Computed values

Crystal & Case & Functional & Remark & Result \\
\hline
SiH$_4$* → SiH$_3$* + H* on TaSi$_2$(10$\bar{1}$2), Si-terminated, 7.9 CH$_3$ nm⁻² precoverage & 1.53 nm² surface supercell & harmonic transition-state theory on optB88-vdW//rev-vdW-DF2 & the same calculation in rev-vdW-DF2 missed its lab check on clean surfaces' barriers; the surface itself rearranges; the layer rearranges into a higher form than its reference, and a lower one may exist; it may split as it lands; the layer has a lower arrangement that the search missed & log10 of the forward rate constant in s⁻¹ (200 °C) 11.0; log10 of the forward rate constant in s⁻¹ (300 °C) 11.4; log10 of the forward rate constant in s⁻¹ (400 °C) 11.6 \\
BI$_3$* → BI$_2$* + I* on Mo(110) & - & harmonic transition-state theory on r2SCAN+rVV10//rev-vdW-DF2 & the same calculation in rev-vdW-DF2 missed its lab check on barriers; no saddle, as the path falls straight to the products; a reactant or product has no intact minimum; further bonds break past the saddle & log10 of the forward rate constant in s⁻¹ (200 °C) 13.0; log10 of the forward rate constant in s⁻¹ (300 °C) 13.0; log10 of the forward rate constant in s⁻¹ (400 °C) 12.9; log10 of the reaction probability per collision from the gas (300 °C) 0.0 \\
the reaction Ru(acac)2(CO)2* → Ru(acac)(CO)2* + acac* on Ru(10-15) precovered with 10.6 B per nm² & 1.69 nm² cell, acac: acetylacetonate & harmonic transition-state theory on optB88-vdW//rev-vdW-DF2 & the same calculation in rev-vdW-DF2 missed its lab check on clean surfaces' barriers; the surface itself rearranges; the barrier may be too high, as the path starts above the reactants' lowest state; the search may have missed a lower arrangement of the layer; DFT didn't follow the whole path; may be too fast, as any rise to the separated fragments isn't counted & log10 of the forward rate constant in s⁻¹ (200 °C) 4.8; log10 of the forward rate constant in s⁻¹ (300 °C) 6.1; log10 of the forward rate constant in s⁻¹ (400 °C) 7.0 \\
*Co(CH$_2$CHCH$_2$)(CO)$_3$ decomposition to *Co(CO)$_3$ + *CH$_2$CHCH$_2$ over the Si-terminated (111) facet of CoSi$_2$ already covered by 8.1 Cl adatoms per nm² & 1.49 nm² surface supercell & harmonic transition-state theory on RPBE//rev-vdW-DF2 & the surface itself rearranges; a lower path may have been missed; may be too fast, as any rise to the separated fragments isn't counted; the reactant is unbound in this method, so this means little & log10 of the forward rate constant in s⁻¹ (200 °C) -20.5; log10 of the forward rate constant in s⁻¹ (300 °C) -14.6; log10 of the forward rate constant in s⁻¹ (400 °C) -10.5 \\
the reaction MoBr4* + H* → MoBr3* + HBr* on Si-terminated hexagonal MoSi2(10-11) & - & harmonic transition-state theory on r2SCAN+rVV10//rev-vdW-DF2 & the same calculation in rev-vdW-DF2 missed its lab check on barriers; the surface itself rearranges; only an estimate, as no saddle converged; further bonds break past the saddle & log10 of the forward rate constant in s⁻¹ (200 °C, per site at unit coverages) -5.1; log10 of the forward rate constant in s⁻¹ (300 °C, per site at unit coverages) -1.7; log10 of the forward rate constant in s⁻¹ (400 °C, per site at unit coverages) 0.7; log10 of the backward rate constant in s⁻¹ (300 °C, per site at unit coverages) 7.8 \\
SiH$_3$N(CH$_3$)$_2$* dissociation to SiH$_2$N(CH$_3$)$_2$* + H* on the (112) face of Si-terminated tetragonal WSi$_2$ carrying 4.0 N(CH$_3$)$_2$ per nm² & 1.24 nm² surface supercell & harmonic transition-state theory on RPBE//rev-vdW-DF2 & may be too fast, as any rise to the separated fragments isn't counted; the reactant is unbound in this method, so this means little & log10 of the forward rate constant in s⁻¹ (200 °C) -11.6; log10 of the forward rate constant in s⁻¹ (300 °C) -7.6; log10 of the forward rate constant in s⁻¹ (400 °C) -4.8 \\
the reaction cyclo[C(CH2CH3)(SiI3)CHCHCHCH]* → (EtCp)* + SiI3* on Ni/Si-terminated NiSi(010) (axes b < a < c) & - & harmonic transition-state theory on optB88-vdW//rev-vdW-DF2 & the same calculation in rev-vdW-DF2 missed its lab check on barriers; the surface itself rearranges & log10 of the forward rate constant in s⁻¹ (200 °C) 8.0; log10 of the forward rate constant in s⁻¹ (300 °C) 9.2; log10 of the forward rate constant in s⁻¹ (400 °C) 10.0; log10 of the reaction probability per collision from the gas (300 °C) 0.0 \\
reaction Hf(HN(CH3)2)(N(CH3)2)2(NH2)* → Hf(N(CH3)2)2(NH2)* + HN(CH3)2* on Hf/N-terminated HfN(100) & - & harmonic transition-state theory on optB88-vdW//rev-vdW-DF2 & the same calculation in rev-vdW-DF2 missed its lab check on barriers; the barrier may be far too high, as the top wasn't joined to the reactant; no saddle, as the path falls straight to the products & log10 of the forward rate constant in s⁻¹ (200 °C) 7.0; log10 of the forward rate constant in s⁻¹ (300 °C) 8.3; log10 of the forward rate constant in s⁻¹ (400 °C) 9.3; log10 of the backward rate constant in s⁻¹ (300 °C, per site at unit coverages) 7.5 \\
formation of Mo(PF$_3$)$_4$* and NH$_3$* from Mo(NH$_3$)(PF$_3$)$_4$* on the Mo/N-terminated (001) facet of β-phase Mo$_2$N & - & harmonic transition-state theory on RPBE//rev-vdW-DF2 & further bonds break past the saddle & log10 of the forward rate constant in s⁻¹ (200 °C) 6.3; log10 of the forward rate constant in s⁻¹ (300 °C) 7.5; log10 of the forward rate constant in s⁻¹ (400 °C) 8.3 \\
the reaction AlI3* → AlI2* + I* on Al-terminated NiAl(100) & - & harmonic transition-state theory on optB88-vdW//rev-vdW-DF2 & the same calculation in rev-vdW-DF2 missed its lab check on barriers; it probably has a faster way to split & log10 of the forward rate constant in s⁻¹ (200 °C) 10.5; log10 of the forward rate constant in s⁻¹ (300 °C) 10.7; log10 of the forward rate constant in s⁻¹ (400 °C) 10.9; log10 of the reaction probability per collision from the gas (300 °C) 0.0 \\
Hf(CH$_3$NCH$_2$)* dissociation to Hf* + CH$_3$NCH$_2$* on the Si-terminated (210) surface of HfSi, axes ordered b < c < a & - & harmonic transition-state theory on rev-vdW-DF2 & this method missed its lab check on barriers; the saddle has no imaginary mode on a rigid slab & log10 of the forward rate constant in s⁻¹ (200 °C) -1.5; log10 of the forward rate constant in s⁻¹ (300 °C) 0.9; log10 of the forward rate constant in s⁻¹ (400 °C) 2.5; log10 of the backward rate constant in s⁻¹ (300 °C, per site at unit coverages) 10.9 \\
CH$_3$CH$_2$CH$_2$CH* → CH$_3$CH$_2$CH$_2$C* + H* on Rh(100) & - & harmonic transition-state theory on r2SCAN+rVV10//rev-vdW-DF2 & the same calculation in rev-vdW-DF2 missed its lab check on barriers & log10 of the forward rate constant in s⁻¹ (200 °C) 13.0; log10 of the forward rate constant in s⁻¹ (300 °C) 13.1; log10 of the forward rate constant in s⁻¹ (400 °C) 13.1; log10 of the backward rate constant in s⁻¹ (300 °C, per site at unit coverages) 4.7 \\
CH$_2$NH–H bond-breaking step CH$_2$NH$_2$* → CH$_2$NH* + H* on Al-terminated D023-ZrAl$_3$(110) & - & harmonic transition-state theory on RPBE//rev-vdW-DF2 & - & log10 of the forward rate constant in s⁻¹ (200 °C) -2.2; log10 of the forward rate constant in s⁻¹ (300 °C) 0.4; log10 of the forward rate constant in s⁻¹ (400 °C) 2.3; log10 of the backward rate constant in s⁻¹ (300 °C, per site at unit coverages) 3.5 \\
*CH$_3$CO → *CH$_2$CO + *H on the Al/Ru-terminated RuAl(110) facet & - & harmonic transition-state theory on r2SCAN+rVV10//rev-vdW-DF2 & the same calculation in rev-vdW-DF2 missed its lab check on barriers; the slab's lower magnetic state isn't used & log10 of the forward rate constant in s⁻¹ (200 °C) 8.8; log10 of the forward rate constant in s⁻¹ (300 °C) 9.5; log10 of the forward rate constant in s⁻¹ (400 °C) 10.0; log10 of the backward rate constant in s⁻¹ (300 °C, per site at unit coverages) 8.3 \\
reaction Al(iPr-amd)(CH3)2* → Al(CH3)2* + iPr-amd* on Co(0001) & iPr-amd: N,N'-diisopropylacetamidinate & harmonic transition-state theory on r2SCAN+rVV10//rev-vdW-DF2 & the same calculation in rev-vdW-DF2 missed its lab check on barriers; its magnetic state may differ from rev-vdW-DF2's; the barrier may be far too high, as the path may not begin at the reactant's lowest pose; only an estimate, as no saddle converged & log10 of the forward rate constant in s⁻¹ (200 °C) -2.0; log10 of the forward rate constant in s⁻¹ (300 °C) 0.0; log10 of the forward rate constant in s⁻¹ (400 °C) 1.5; log10 of the backward rate constant in s⁻¹ (300 °C, per site at unit coverages) -1.9; log10 of the reaction probability per collision from the gas (300 °C) -7.3 \\
reaction Si$_2$H$_6$* + F* → SiH$_3$SiH$_2$* + HF* on Si-terminated C54-TiSi$_2$(111) precovered with 15.4 F per nm² & 1.36 nm² surface supercell & harmonic transition-state theory on r2SCAN+rVV10//rev-vdW-DF2 & the same calculation in rev-vdW-DF2 missed its lab check on clean surfaces' barriers; the surface itself rearranges; the layer rearranges into a lower form than its reference; it may split as it lands; an adsorbed state may be short-lived; the layer has a lower arrangement that the search missed; may include a further rebuilding of the surface & log10 of the forward rate constant in s⁻¹ (200 °C, per site at unit coverages) -12.8; log10 of the forward rate constant in s⁻¹ (300 °C, per site at unit coverages) -8.6; log10 of the forward rate constant in s⁻¹ (400 °C, per site at unit coverages) -5.6 \\
the reaction Ir(acac)(CO)* → Ir(acac)* + CO* on Ir(100) & acac: acetylacetonate & harmonic transition-state theory on optB88-vdW//rev-vdW-DF2 & the same calculation in rev-vdW-DF2 missed its lab check on barriers & log10 of the forward rate constant in s⁻¹ (200 °C) 9.7; log10 of the forward rate constant in s⁻¹ (300 °C) 10.2; log10 of the forward rate constant in s⁻¹ (400 °C) 10.6; log10 of the backward rate constant in s⁻¹ (300 °C, per site at unit coverages) 8.1 \\
CH$_2$CCHC* → CHCCHC* + H* step on the (101) face of Al/Cu-terminated θ-CuAl$_2$ & - & harmonic transition-state theory on rev-vdW-DF2 & this method missed its lab check on barriers; the surface itself rearranges & log10 of the forward rate constant in s⁻¹ (200 °C) -1.8; log10 of the forward rate constant in s⁻¹ (300 °C) 0.8; log10 of the forward rate constant in s⁻¹ (400 °C) 2.6; log10 of the backward rate constant in s⁻¹ (300 °C, per site at unit coverages) 5.3 \\
AlF$_3$* → AlF$_2$* + F* on Pt(111) & - & harmonic transition-state theory on optB88-vdW//rev-vdW-DF2 & the same calculation in rev-vdW-DF2 missed its lab check on barriers & log10 of the forward rate constant in s⁻¹ (200 °C) -0.6; log10 of the forward rate constant in s⁻¹ (300 °C) 1.7; log10 of the forward rate constant in s⁻¹ (400 °C) 3.4; log10 of the backward rate constant in s⁻¹ (300 °C, per site at unit coverages) 12.0; log10 of the reaction probability per collision from the gas (300 °C) -5.0 \\
the reaction Ni(CH2CHCH2)(Cp)* → Ni(CH2CHCH)(Cp)* + H* on Si-terminated NiSi2(111) precovered with 5.2 I per nm² & 1.15 nm² cell & harmonic transition-state theory on optB88-vdW//rev-vdW-DF2 & the same calculation in rev-vdW-DF2 missed its lab check on clean surfaces' barriers; the barrier may be too high, as the path starts above the reactants' lowest state; the barrier may be too low, as DFT didn't follow the whole path; may be too fast, as any rise to the separated fragments isn't counted & log10 of the forward rate constant in s⁻¹ (200 °C) 4.1; log10 of the forward rate constant in s⁻¹ (300 °C) 5.6; log10 of the forward rate constant in s⁻¹ (400 °C) 6.6 \\
CH$_2$CCHC* → CH$_2$C* + CHC* on Al-terminated Ni$_2$Al$_3$(10$\bar{1}$1) & - & harmonic transition-state theory on r2SCAN+rVV10//rev-vdW-DF2 & the same calculation in rev-vdW-DF2 missed its lab check on barriers & log10 of the forward rate constant in s⁻¹ (200 °C) -3.9; log10 of the forward rate constant in s⁻¹ (300 °C) -0.9; log10 of the forward rate constant in s⁻¹ (400 °C) 1.3; log10 of the backward rate constant in s⁻¹ (300 °C, per site at unit coverages) -1.0 \\
the reaction MoO2Br2* → MoOBr2* + O* on Si-terminated Mo3Si(110) precovered with 7.4 Br per nm² & 1.35 nm² cell & harmonic transition-state theory on r2SCAN+rVV10//rev-vdW-DF2 & the same calculation in rev-vdW-DF2 missed its lab check on clean surfaces' barriers; the layer rearranges into a higher form than its reference, and a lower one may exist; no saddle, and the path may rise further; may be too fast, as any rise to the separated fragments isn't counted & log10 of the forward rate constant in s⁻¹ (200 °C) 5.5; log10 of the forward rate constant in s⁻¹ (300 °C) 6.4; log10 of the forward rate constant in s⁻¹ (400 °C) 7.0 \\
reaction Al(C2H5)2(dmap)* → Al(C2H5)2* + dmap* on Al/Cu-terminated η2-CuAl(001) (axes b < c < a) & dmap: 1-dimethylamino-2-propoxide & harmonic transition-state theory on RPBE//rev-vdW-DF2 & no saddle was found on the path & log10 of the forward rate constant in s⁻¹ (200 °C) 6.9; log10 of the forward rate constant in s⁻¹ (300 °C) 8.3; log10 of the forward rate constant in s⁻¹ (400 °C) 9.3; log10 of the backward rate constant in s⁻¹ (300 °C, per site at unit coverages) 8.7; log10 of the reaction probability per collision from the gas (300 °C) -8.9 \\
Nb(CH$_3$)$_3$Cl$_2$* → Nb(CH$_2$)(CH$_3$)$_2$Cl$_2$* + H* on NbSi$_2$(10$\bar{1}$2), Si-terminated, 3.3 N(CH$_3$)$_2$ nm⁻² precoverage & 1.53 nm² surface supercell & harmonic transition-state theory on optB88-vdW//rev-vdW-DF2 & the same calculation in rev-vdW-DF2 missed its lab check on clean surfaces' barriers; the layer rearranges into a higher form than its reference, and a lower one may exist; the search may have missed a lower arrangement of the layer; may be too fast, as any rise to the separated fragments isn't counted & log10 of the forward rate constant in s⁻¹ (200 °C) 9.1; log10 of the forward rate constant in s⁻¹ (300 °C) 9.8; log10 of the forward rate constant in s⁻¹ (400 °C) 10.3; log10 of the reaction probability per collision from the gas (300 °C, if the layer doesn't block it) -5.9 \\